Simulation summary

potassium nickel trichloride (space group Pm-3m), lattice parameters set to KHgCl3 values
functional: HSE06
bulk modulus K: 10 GPa